First-principles data

| formula | space group | case | method | remark | result |
|---|---|---|---|---|---|
| bare anatase TiO2(101) | - | surface Ti atom (bonded to 5 O, and to Cl of the adsorbate; 0.6 Å below the adsorbate-free surface's top heavy atom) beside reacted SiCl4 (split into Cl3Si (on O and Ti) and Cl (on Ti)), coverage 0.86 per nm² | r2SCAN on r2SCAN+rVV10 geometries | other products may be lower | Bader charge of Ti (ground state) 2.28 e; Bader charge of Ti (with the core hole, counting its charge) 2.05 e |
| interstitial Ti in amorphous Hf41Si11N48 | - | relaxed from the largest voids, site-averaged | r2SCAN meta-GGA | a learned potential made the glass | Bader charge of Ti (at the easiest hop's saddle) 1.38 e; Bader volume of Ti (at the easiest hop's saddle) 11.1 Å³; magnetic moment of Ti (at the easiest hop's saddle) 0.3 μB; distance from Ti to its nearest atom (at the easiest hop's saddle) 1.97 Å |
| adsorbate-free Ti(0001) | - | surface Ti atom (bonded to 9 Ti, and to 2 O and 3 C of the adsorbate; level with the adsorbate-free surface's top heavy atom) beside reacted Mo(CO)6 (split into C4MoO4 (on Ti), C (on Ti), O (on Ti) and CO (on Ti)), θ = 0.84 nm⁻² | r2SCAN on r2SCAN+rVV10 geometries | other products may be lower | Bader charge of Ti (ground state) 1.15 e; Bader charge of Ti (with the core hole, counting its charge) 0.66 e |
| bare TiN(100) | - | surface Ti atom (bonded to 5 N, and to C of the adsorbate; 0.1 Å above the adsorbate-free surface's top heavy atom) beside the adsorbed product of the step GaMe3 → GaMe2* + Me*, coverage 0.86 per nm² | r2SCAN on r2SCAN+rVV10 geometries | the program warned about the relaxation's electronic state; the product may have lower forms | Bader charge of Ti (ground state) 1.93 e; Bader charge of Ti (with the core hole, counting its charge) 1.55 e |
| ScAl | Pm-3m | Ti migration by the vacancy mechanism, on Al's site, paired with a vacancy of Al | r2SCAN meta-GGA | - | Bader charge of Ti (at the transition state) -0.01 e; magnetic moment of Ti (at the transition state) 1.73 μB; relaxation volume (at the transition state) 14.1 Å³; shortest Ti-Sc distance (at the transition state) 2.92 Å; shortest Ti-Al distance (at the transition state) 3.06 Å |
| HfB2 (hafnium diboride) | P6/mmm | Ti atom occupying a Hf lattice site | r2SCAN meta-GGA | - | Bader charge of Ti 1.51 e; magnetic moment of Ti 0 μB; relaxation volume -3.5 Å³; shortest Ti-B distance 2.48 Å; shortest Ti-Hf distance 3.13 Å |
| ZrSi2 | Cmcm | Ti migration by the vacancy mechanism, on Zr's site, paired with a vacancy of Zr, axes c < a < b | r2SCAN meta-GGA | - | Bader charge of Ti (at the transition state) 1.04 e; magnetic moment of Ti (at the transition state) 0 μB; relaxation volume (at the transition state) 13.1 Å³; shortest Ti-Si distance (at the transition state) 2.30 Å; shortest Ti-Zr distance (at the transition state) 2.97 Å |
| tetragonal SrTiO3 | I4/mcm | Au on Ti's site, charge -3, atom: Ti with 6 O at 1.75 to 2.10 Å, 4.6 Å from the defect | r2SCAN meta-GGA | - | Bader charge of Ti (ground state) 2.23 e; change in the Bader charge of Ti (from the perfect crystal) -0.06 e |
| tungstenite (tungsten disulfide) | P63/mmc | Ti atom occupying a W lattice site, 2H polytype, at the measured lattice, charge 0, atom: Ti with 6 S at 2.40 Å, part of the defect | r2SCAN meta-GGA | - | Bader charge of Ti (ground state) 1.59 e |
| single Ti atom on suspended single-layer 1H-MoTe2 with one V_Te in the top face | - | where the adatom comes to rest after approaching the upper face | r2SCAN+rVV10 | - | Bader charge of Ti 1.06 e; Hirshfeld moment of Ti 0.00 μB; net spin moment 0.0 μB; shortest Ti-Mo distance 2.59 Å |
| bare (001) surface of C54-TiSi2 | - | surface Ti atom (bonded to 8 Si, and to S of the adsorbate; 0.1 Å below the adsorbate-free surface's top heavy atom) beside reacted SOCl2 (split into S (on Si and Ti), O (on Si and Ti) and 2 × Cl (on Ti)), θ = 0.64 nm⁻² | r2SCAN on r2SCAN+rVV10 geometries | the thin slab distorts; the surface is metastable, as it has a lower form; other products may be lower | Bader charge of Ti (ground state) 1.28 e; Bader charge of Ti (with the core hole, counting its charge) 0.88 e |
| IrSi (iridium monosilicide) | Pnma | Ti atom occupying a Si lattice site | r2SCAN meta-GGA | - | Bader charge of Ti 1.60 e; magnetic moment of Ti 0 μB; relaxation volume 4.2 Å³; shortest Ti-Ir distance 2.46 Å; shortest Ti-Si distance 2.81 Å |
| AlN (aluminum nitride) | - | Ti–Zr complex (Ti_Al–Zr_Al), charge -2, atom: Ti with 4 N at 2.05 to 2.10 Å and 1 Zr at 2.60 Å, part of the defect | r2SCAN meta-GGA | - | Bader charge of Ti (ground state) 1.35 e |
| TiN(111)/m-HfO2(001)/TiN(111) stack | - | Ti atom (bonded to 3 N at 2.00 to 2.14 Å and 3 O at 2.03 to 2.17 Å; bonded to the added O; in the electrode's outer plane) at interstitial O (0.9 Å outside the electrode's outer plane) in a stack | r2SCAN meta-GGA | one small model of the interface | Bader charge of Ti (ground state) 1.83 e |
| orthorhombic Hf0.5Zr0.5O2 thin film between (111)-oriented TiN electrodes, with 5.6 additional oxygen atoms per square nanometer | - | Ti atom (bonded to 4 N at 2.08 to 2.12 Å and 2 O at 2.17 to 2.41 Å; bonded to the added N; in the electrode's outer plane that the polarization points away from) at N on O's site (1.3 Å outside the electrode's outer plane that the polarization points away from) in a stack | r2SCAN meta-GGA | one small model of the interface; the oxide has a head-to-head domain wall | Bader charge of Ti (ground state) 1.79 e |
| pristine InP (110) facet | - | Ti atom (in Cl3Ti; bonded to 3 Cl, and to P of the surface) of the adsorbed product of the step TiCl4 → TiCl3* + Cl*, θ = 0.68 nm⁻² | r2SCAN on r2SCAN+rVV10 geometries | the product may have lower forms | Bader charge of Ti (ground state) 1.83 e |